Computed values

HSE03 predicts that a neutral silicon-on-tin antisite defect (SiSn) in orthorhombic ordered Si0.5Ge0.25Sn0.25 in I212121, no. 24 (supercell of 32 atoms) has a computed largest energy gap near the Fermi level of 0.684 eV and a computed E_LUMO − E_HOMO of 0.684 eV.
TASK gives chlorine at the sulfur position (ClS) (site 1 of 2) in monoclinic Pb4S2SeTe in Pm, no. 6 (sublattice concentration 1/8) a computed largest energy gap near the Fermi level of 1.041 eV and a computed E_LUMO − E_HOMO of 0.000 eV.
HSE06 gives K substituting for Cs in CsSnTe2S in P-1 (25% K) a computed largest energy gap near the Fermi level of 1.672 eV and a computed E_LUMO − E_HOMO of 1.672 eV.
optB88-vdW predicts that a neutral hydrogen vacancy defect (VH) (site 1 of 2) in monoclinic CaH4SeO6 in C2/c, no. 15 (supercell of 24 atoms) (remark: doubtful) has a computed largest energy gap near the Fermi level of 1.809 eV.
HSE06 predicts that a neutral Se vacancy (next to 1 Cu, 2 Sc and 1 Zr) in ScCuZrSe4 in Imma (28-atom cell) has a computed largest energy gap near the Fermi level of 0.665 eV and a computed E_LUMO − E_HOMO of 0.000 eV.
HISS gives Pb substituting for Mg in geikielite (MgTiO3) in R-3 (1 in 8) a computed largest energy gap near the Fermi level of 3.894 eV and a computed E_LUMO − E_HOMO of 3.894 eV. In experiments on undoped MgTiO3 (geikielite, R-3), the band gap is 3.7 eV.
HSE06 predicts that phosphorus at the selenium position (PSe) (site 2 of 4) in rhombohedral Zn7S3Se4 in R3m, no. 160 (sublattice concentration 1/12) (remark: doubtful: a missing or small moment may come from starting with too little spin, or none) has a computed largest energy gap near the Fermi level of 2.197 eV, a cell spin magnetic moment of 0.000 μB and a maximum spin magnetic moment on a single atom of 0.000 μB.
HSE06 predicts that a neutral antimony vacancy defect (VSb) (site 2 of 3) in trigonal B6P2AsSb3 in P3m1, no. 156 (supercell of 48 atoms) has a computed largest energy gap near the Fermi level of 0.774 eV, a computed E_LUMO − E_HOMO of 0.774 eV, a cell spin magnetic moment of 1 μB and a maximum spin magnetic moment on a single atom of 0.362 μB.